DFT results

| compound | space group | case | theory | remark | result |
|---|---|---|---|---|---|
| clean Ge(001)-(2×1) | - | reaction GaCl3(g) → GaCl2* + Cl* (dissociative adsorption; the two halves go to opposite ends of two neighbouring dimers) at whichever two nearby dimer atoms give the lowest path (bare Ge and bare Ge), 2.56 nm² slab cell | HSE06-D3(BJ)//r²SCAN+rVV10 | not checked against measurements | E_ads of the unreacted molecule (negative = bound) -2.32 eV; reaction energy at the most stable site found, from separated reactants to product -1.94 eV |
| Ti substituting for Sc at the Σ5 (210)[001] symmetric tilt grain boundary in L12 Al3Sc | - | substituting on the most open Sc site, one solute atom per 1.12 nm² | DFT-r2SCAN | not checked against measurements | E_seg relative to a substitutional site in bulk Al3Sc (negative if bound) 0.62 eV |
| Ta(NH3)Br* → Ta(NH2)Br* + H* on the N-terminated ε-TaN(10-11) surface | - | - | harmonic transition-state theory on r²SCAN+rVV10//rev-vdW-DF2 | the same calculation in rev-vdW-DF2 missed its lab check on barriers | log10(kf/s⁻¹) at 200 °C 7.4; log10(kf/s⁻¹) at 300 °C 8.2; log10(kf/s⁻¹) at 400 °C 8.8; log10 of the reverse rate constant in s⁻¹ at 300 °C, per site at unit coverages -6.0 |
| amorphous SiO2 with 4.1 Si-CH3 per nm² | - | O atom (in O2; bonded to O, and to Si of the surface) of reacted O2 (turned into CH3O2 (with CH3 from the slab, on Si)), coverage 0.69 per nm² | r²SCAN ΔSCF on r²SCAN+rVV10 geometries | its lab check passed, but had no case like this; one small patch, and a learned potential made the glass; other products may be lower | O 1s XPS peak position on a binding-energy scale zeroed at the adsorbate-free surface's vacuum level and calibrated with one measured line 538.29 eV; binding energy offset of the oxygen 1s photoemission peak from the substrate's own peak 0.96 eV; initial-state term of ΔEB(O 1s) relative to the substrate line 1.10 eV; O 1s core-level shift from the substrate line (final-state part only) -0.14 eV |
| bare Mo(110) | - | bis(ethylcyclopentadienyl)ruthenium adsorbed on a full inhibitor layer of (dimethylamino)trimethylsilane (bound by SiMe3(NMe2) → SiC5H14N* + ½ H2; 2.0 per nm²), 1.54 nm² cell | r²SCAN+rVV10 | not checked against measurements; the adsorbed precursor has a lower state, perhaps behind a barrier | adsorption energy of the intact molecule, negative when bound -0.78 eV |
| isolated neutral La–Pt diatomic system | - | lowest state found, E(AB) − E(A) − E(B) | scalar-relativistic r²SCAN | not checked against measurements; r2SCAN's free La atom has a configuration that isn't the lowest in ωB97M-V; lacks spin-orbit coupling, which matters here | pair interaction energy at an interatomic distance of 2 Å -4.574 eV; pair interaction energy at an interatomic distance of 2.2 Å -6.138 eV |
| anti-aligned PtS2 bilayer in the AbC AcB registry | - | strain: +2% biaxial, stacking order: bottom → top, anions: uppercase | r²SCAN+rVV10 | not checked against measurements | perpendicular distance between facing atomic planes of neighbouring layers 2.857 Å; change in electrostatic potential from the bottom vacuum to the top vacuum 100.3 mV; interlayer shear phonon frequency with the layers treated as rigid 19.8 1/cm; rigid-layer breathing mode frequency 30.5 1/cm; interlayer electrostatic potential difference (top minus bottom, averaged over each layer's atoms) 94.0 mV; net electron gain of the top layer from the bottom layer -3.61 ×10¹² cm⁻² |
| CHF2OCH2 + H channel of gas-phase CHF2OCH3 dissociation | - | parent molecule: difluoromethyl methyl ether | ωB97M-V//ωB97X-D3(BJ) | not checked against measurements | ΔE_diss(0 K) 4.23 eV |
| monoclinic hafnia | - | C_O-Ti_Hf complex, charge +4, at a 3-fold site of O, C1 symmetry, atom: the defect's C, with 2 O and 2 Hf as neighbours | DFT-r2SCAN | - | Einstein frequency along the stiffest axis (all other atoms fixed) 1104 1/cm; ν̃_E (intermediate-stiffness axis, all other atoms fixed) 970 1/cm; Einstein wavenumber along the softest principal axis (all other atoms fixed) 520 1/cm |
| silicon (Si) | - | O_Si defect, q = -1, S = 1/2, O displaced into an interstitial-vacancy-like configuration, defect density 1e20 cm⁻³, without electron-phonon scattering | HSE06 (partly with r²SCAN force constants) + T-matrix and Boltzmann transport | the same calculation in r2SCAN missed its lab check on dopants that give free carriers; leaves out scattering by the defect's spin or reorientation; from a small supercell, whose images affect the defect strongly | reduction in lattice thermal conductivity at 300 K 62 %; defect contribution to the thermal resistivity at 300 K 9.3 m K/kW |
| reduced-density amorphous InGaZnO4 (ρ = 5.53 g cm⁻³) | - | H atom (of a hydroxyl; nearest O at 0.996 and 1.62 Å; its O has In at 2.09 Å (which has 5 O), In at 2.14 Å (6 O), In at 2.52 Å (7 O)) at interstitial H (charge +1; as a hydroxyl; nearest metals Zn at 2.5 Å, In at 2.6 Å, In at 2.6 Å, In at 2.7 Å and Ga at 2.9 Å) | HSE06 on r²SCAN geometries | such values missed their lab check, which had only other elements; a learned potential made the glass | NQCC C_Q for ²H 0.200 MHz; EFG asymmetry parameter η 0.03 |
| LiIrB | Fddd, #70 | r2SCAN-relaxed structure, a < b < c | PBEsol + Boltzmann transport with a constant relaxation time | the same calculation in r2SCAN missed its lab check on Hall coefficients for a constant mean free path | ordinary Hall coefficient for B ∥ a and ωcτ ≪ 1 at 295 K (RH < 0 for electrons) 17.2 ×10⁻¹⁰ m³/C; ordinary RH at 295 K (H ∥ b, low-field limit, negative if electron-like) 11.5 ×10⁻¹⁰ m³/C; ordinary part of the weak-field Hall coefficient at 295 K for H//c (RH < 0 if electron-like) -21.2 ×10⁻¹⁰ m³/C; direction-averaged ordinary low-field Hall coefficient RH at 295 K (negative for electrons) 2.51 ×10⁻¹⁰ m³/C |
| cleavage of hydrogen from surface-bound COH, with CO and H both staying adsorbed, on NbSi2(10-12) terminated by silicon | - | - | rev-vdW-DF2 | not checked against measurements | reaction energy with each species adsorbed separately -0.93 eV |
| dissociation of adsorbed SiBrI2 into SiI2* and Br* on Si-terminated C54 TiSi2(111) | - | - | optB88-vdW//rev-vdW-DF2 | the same calculation in rev-vdW-DF2 missed its lab check | activation energy (Ea) relative to the adsorbed reactant state 0.15 eV |
| Σ17(530)[001] STGB in fcc Ir | - | - | r²SCAN + Landauer transport | this method missed its lab check; may not be converged | resistance–area product (RA) 0.522 fΩ m²; average probability of electron reflection 51.7 %; ballistic Landauer conductance per unit area 0.9897 ×10¹⁵ S/m² |
| the reaction RhH* + H* → Rh* + H2* on Rh(111) | - | - | RPBE//rev-vdW-DF2 | - | activation energy relative to the separately adsorbed reactants 0.70 eV |
| amorphous organosilicate dielectric (SiCOH) averaging 0.33 methyl groups per silicon atom (simulated as Si30C10O55H30) | - | one N2 molecule, diffusion bottleneck in a single cell, its center 1.34 Å from the closest atom of the guest-free glass, closest contact d(N–H) = 2.47 Å | r²SCAN+rVV10 | not checked against measurements; the glass is a bond-switching model; a structure isn't fully relaxed | activation energy for diffusion, from the most stable site to the top of the easiest path through the glass 0.73 eV |
| single Ir atom on free-standing monolayer 1H-WSe2 with a V_WSe3 vacancy complex (one W and three neighbouring Se, cut from the upper face) | - | adsorption site on approach from below | r²SCAN+rVV10 | - | net atomic charge of Ir from Bader analysis -0.37 e; Hirshfeld moment on Ir 0.04 Bohr magnetons; M_tot 1 Bohr magnetons; shortest Ir–Se interatomic distance 2.41 Å; shortest Ir–W interatomic distance 2.82 Å |
| 4H-silicon carbide | - | Sc_Si defect, polytype 4H, cubic (k) Si site, charge state -1, N_def = 1E20 cm^-3, carrier scattering of phonons omitted | PBEsol (partly with r²SCAN force constants) + T-matrix and Boltzmann transport | the same calculation in r2SCAN missed its lab check on dopants that give free carriers; the defect's scattering is probably a little low; from a small supercell, whose images affect the defect strongly | κ_lat perpendicular to c at 300 K 211 W/mK; phonon thermal conductivity parallel to the c-axis at T = 300 K 180 W/mK |
| gas-phase reaction e + MoBr2 → MoBr + Br⁺ + 2e | - | - | PBE0-D3(BJ)//ωB97X-D3(BJ) | not checked against measurements | thermodynamic energy threshold E_thr at 0 K 15.03 eV |
| relaxed Si0.75Ge0.25(001) capped with SiO2 | - | Si atom (bonded to 1 O at 1.68 Å, 2 Ge at 2.38 to 2.41 Å and 1 Si at 2.42 Å; 1.3 Å into the Si0.75Ge0.25 from the interface) in a stack | r²SCAN ΔSCF on HSE06 geometries | atoms' shifts narrowly missed their lab check; one small model of the interface; the alloy is an ordered stand-in; the frozen core made Si's shifts 12% too large in test molecules | Si 2p core-electron binding energy shift (ΔCEBE), with the Si0.75Ge0.25 interior average set to zero 0.92 eV |
| gaseous SiF3(OtBu) | - | - | PBE0-D3(BJ) | - | central-atom-to-ligand Si-F distance 1.577 Å; central-atom-to-ligand Si-O distance 1.590 Å; IAO net atomic charge on the central silicon atom 2.05 e; Bader partial charge on the Si centre 3.33 e |
| interstitial Ru in a-SiCN:H with 21 at.% H | - | averaged over cells with only the lowest-energy site of each counted | DD-PBE0 on r²SCAN geometries | not checked against measurements; the glass is a bond-switching model; the guest binds to a flaw of the glass in some cells | transition level ε(+/0) measured from the VBM 0.86 eV; transition level ε(0/-) measured from the VBM 2.71 eV |
| Ge (Fd-3m) with Sb on 1.56% of the Ge sites (6.8×10²⁰ cm⁻³) | - | periodic array of neutral dopants, at the undoped r2SCAN lattice, no spin-orbit coupling, conduction band edge taken at L | HSE06 on r²SCAN geometries | not checked against measurements; the sampled k-points may miss some valleys | Fermi level position above the CBM (pristine host, same electron density, compensating jellium) 0.406 eV |
| indium arsenide (InAs) | - | C_In defect, +1 charge state, excluding phonon scattering by free carriers | HSE06 (partly with r²SCAN force constants) + T-matrix and Boltzmann transport | the same calculation in r2SCAN missed its lab check on dopants that give free carriers; the defect's scattering is probably a little low; from a small supercell, whose images affect the defect strongly | defect concentration nd that lowers κL by 10% at 300 K 1.2e+19 cm^-3; defect concentration nd that lowers κL by 50% at 300 K 1.9e+20 cm^-3 |
| the reaction CH3CH(CH2)NC(CH3)NCH(CH3)CH3* + O* → CH3CH(CH)NC(CH3)NCH(CH3)CH3* + OH* on Co(0001) | - | - | harmonic transition-state theory on optB88-vdW//rev-vdW-DF2 | the same calculation in rev-vdW-DF2 missed its lab check on barriers | log10(kf/s⁻¹) at 200 °C, per site at unit coverages 1.3; log10(kf/s⁻¹) at 300 °C, per site at unit coverages 3.4; log10(kf/s⁻¹) at 400 °C, per site at unit coverages 4.9; log10 of the reverse rate constant in s⁻¹ at 300 °C, per site at unit coverages 4.4 |
| clean W(110) | - | surface W atom (bonded to 10 W, and to 2 Si of the adsorbate; 0.1 Å above the adsorbate-free surface's top heavy atom) beside reacted Si2H6 (split into 2 × SiH3 (on W)), surface coverage 0.88 nm⁻² | PBEsol ΔSCF on r²SCAN+rVV10 geometries | its lab check passed, but had no case like this; other products may be lower | BE(W 4f7/2) relative to the Fermi edge with single-line experimental calibration 31.11 eV; binding energy offset of the tungsten 4f7/2 photoemission peak from the substrate's own peak -0.28 eV |
| WNiP2 | P63/mmc | r2SCAN structure | HSE06 + Boltzmann transport with a constant relaxation time | the same calculation in r2SCAN missed its lab check on Hall coefficients for a constant mean free path | ordinary Hall coefficient for B ∥ a and ωcτ ≪ 1 at 295 K (RH < 0 for electrons) 3.41 ×10⁻¹⁰ m³/C; ordinary part of the weak-field Hall coefficient at 295 K for H//c (RH < 0 if electron-like) -13.6 ×10⁻¹⁰ m³/C; direction-averaged ordinary low-field Hall coefficient RH at 295 K (negative for electrons) -2.28 ×10⁻¹⁰ m³/C |
| LuCoGe2 | Cmcm | r2SCAN structure, axes a < c < b | r²SCAN with spin–orbit coupling + Boltzmann transport with a constant mean free path | the same calculation in r2SCAN missed its lab check; so anisotropic that a polycrystal's value can lie far from the mean | Hall carrier concentration nH at 295 K (from the magnitude of the mean RH) 3.68 ×10²² cm⁻³; μH(295 K) per nm of mean free path 1.28 cm2/V·s |
| adsorbed HCOOH on the Si0.5Ge0.5(100)-2×1 surface with singly H-terminated dimers (one H per dimer atom) | - | coverage 0.82 per nm², reacted: CH3O2 (with H from the surface, on Si) | ωB97M-V//r²SCAN+rVV10 | not checked against measurements; one random arrangement of the alloy; other products may be lower | reactive adsorption energy from the gas (negative if exothermic) -1.11 eV |
| the aqueous equilibrium [Zn(H2O)6]²⁺ + C3H6NO2⁻ ⇌ [Zn(C3H6NO2)(H2O)4]⁺ + 2 H2O | - | ligand, in any protonation state: L-alaninate | ωB97M-V/C-PCM//B3LYP-D4 with no outer waters | the same calculation in ωB97M-V/SMD missed its lab check | decadic logarithm of the complexation constant at 25 °C 16.6 |
| amorphous In-Zn mixed oxide with a molar In-to-Zn ratio of 1:1 | - | O atom (bonded to 3 In and 1 Zn; 3.63 Å from the defect) at an O vacancy (charge 0; the missing O was bonded to 1 In and 3 Zn; nearest metals In at 1.7 Å, Zn at 1.7 Å, Zn at 1.7 Å, Zn at 2.6 Å and Zn at 3.3 Å) | HSE06 on r²SCAN geometries | such values missed their lab check; a learned potential made the glass | ¹⁷O C_Q -2.92 MHz |